| Crystal | Space group | Case | Theory | Remark | Result |
|---|---|---|---|---|---|
| wurtzite gallium nitride | P63mc, #186 | W incorporated on the Ga sublattice, in the growth that favours it most, with chemical potentials relative to the elements of 0 eV for W and -0.27 eV for Ga | r²SCAN with HSE06 band edges | not checked against measurements | formation energy E_f of the defect with charge +2 for a Fermi level at the top of the valence band -1.34 eV; formation energy E_f of the defect with charge +1 for a Fermi level at the top of the valence band 0.59 eV; defect formation energy at mid-gap 1.87 eV |
| diamond cubic silicon | - | Cl substitutional, in the growth that favours it most, with chemical potentials relative to the elements of -1.8 eV for Cl and 0 eV for Si | r²SCAN with HSE06 band edges | the defect may not keep this charge in a larger cell; not checked against measurements | formation energy E_f of the defect with charge +3 for a Fermi level at the top of the valence band 3.98 eV |
| cubic In3AlAs4 | P-43m, #215 | interstitial Mo atom, an ordered alloy, in the growth that favours it most, with chemical potentials relative to the elements of -0.12 eV for Mo | r²SCAN+rVV10 with HSE06 band edges | a lower state may be missing; an unsure finite-size correction; not checked against measurements | formation energy E_f of the defect with charge +4 for a Fermi level at the top of the valence band 2.72 eV; formation energy E_f of the defect with charge +3 for a Fermi level at the top of the valence band 2.27 eV |
| cubic strontium titanate | Pm-3m, #221 | interstitial As atom, in the growth that favours it most, with chemical potentials relative to the elements of 0 eV for As | r²SCAN with HSE06 band edges | a lower state may be missing; not checked against measurements | formation energy E_f of the defect with charge +4 for a Fermi level at the top of the valence band -2.63 eV; formation energy E_f of the defect with charge +3 for a Fermi level at the top of the valence band -1.72 eV; formation energy E_f of the defect with charge +2 for a Fermi level at the top of the valence band 1.52 eV; formation energy E_f of the defect with charge +1 for a Fermi level at the top of the valence band 4.43 eV; formation energy E_f of the defect with charge 0 for a Fermi level at the top of the valence band 7.52 eV; formation energy E_f of the defect with charge -1 for a Fermi level at the top of the valence band 10.21 eV |
| cubic aluminum arsenide | - | H incorporated on the As sublattice, in the growth that favours it most, with chemical potentials relative to the elements of -0.71 eV for H and -1.25 eV for As | r²SCAN with HSE06 band edges | not checked against measurements | formation energy E_f of the defect with charge +2 for a Fermi level at the top of the valence band 1.53 eV; formation energy E_f of the defect with charge +1 for a Fermi level at the top of the valence band 2.52 eV; formation energy E_f of the defect with charge 0 for a Fermi level at the top of the valence band 3.35 eV; formation energy E_f of the defect with charge -1 for a Fermi level at the top of the valence band 5.07 eV; formation energy E_f of the defect with charge -2 for a Fermi level at the top of the valence band 7.02 eV; defect formation energy at mid-gap 3.35 eV |
| cuprite cuprous oxide | - | interstitial Fe atom, in the growth that favours it most, with chemical potentials relative to the elements of -1.89 eV for Fe | r²SCAN with HSE06 band edges | a lower state may be missing; not checked against measurements | formation energy E_f of the defect with charge +2 for a Fermi level at the top of the valence band 2.47 eV; formation energy E_f of the defect with charge +1 for a Fermi level at the top of the valence band 2.95 eV; defect formation energy at mid-gap 3.96 eV |
| tetragonal magnesium fluoride | - | Ta incorporated on the Mg sublattice, in the growth that favours it most, with chemical potentials relative to the elements of 0 eV for Ta and -3.07 eV for Mg | r²SCAN with HSE06 band edges | not checked against measurements | formation energy E_f of the defect with charge +1 for a Fermi level at the top of the valence band -3.51 eV; formation energy E_f of the defect with charge 0 for a Fermi level at the top of the valence band 3.70 eV; formation energy E_f of the defect with charge -1 for a Fermi level at the top of the valence band 13.39 eV |
| monoclinic HfZrO4 (HZO) | P21, #4 | Cu incorporated on the Hf sublattice, an ordered alloy, with the pure elements as reservoirs | HSE06 hybrid DFT | a hybrid suits this metal reservoir poorly; not checked against measurements | formation energy E_f of the defect with charge -3 for a Fermi level at the top of the valence band 18.81 eV |
| alpha-quartz GeO2 | P3121 | Al on Ge's site, in the growth that favours it most, with chemical potentials relative to the elements of -6.76 eV for Al and -3.08 eV for Ge | r²SCAN with HSE06 band edges + a polaron self-interaction correction | not checked against measurements | formation energy E_f of the defect with charge 0 for a Fermi level at the top of the valence band 2.18 eV |
| cristobalite-like germanium diselenide | I-42d, #122 | As incorporated on the Ge sublattice, in the growth that favours it most, with chemical potentials relative to the elements of -0.34 eV for As and -0.9 eV for Ge | r²SCAN+rVV10 with HSE06 band edges | not checked against measurements | formation energy E_f of the defect with charge +1 for a Fermi level at the top of the valence band -0.07 eV; formation energy E_f of the defect with charge 0 for a Fermi level at the top of the valence band 0.97 eV; formation energy E_f of the defect with charge -1 for a Fermi level at the top of the valence band 2.11 eV; defect formation energy at mid-gap 0.92 eV |
| zincblende cadmium sulfide | - | Cl incorporated on the S sublattice, in the growth that favours it most, with chemical potentials relative to the elements of -2.06 eV for Cl and -1.61 eV for S | r²SCAN with HSE06 band edges | not checked against measurements | formation energy E_f of the defect with charge +1 for a Fermi level at the top of the valence band -1.46 eV; defect formation energy at mid-gap -0.41 eV |
| cubic AlSb (aluminum antimonide) | F-43m, #216 | interstitial O atom, in the growth that favours it most, with chemical potentials relative to the elements of -5.29 eV for O | r²SCAN+rVV10 with HSE06 band edges | a lower state may be missing; not checked against measurements | formation energy E_f of the defect with charge 0 for a Fermi level at the top of the valence band 3.32 eV; formation energy E_f of the defect with charge -2 for a Fermi level at the top of the valence band 4.64 eV; defect formation energy at mid-gap 2.89 eV |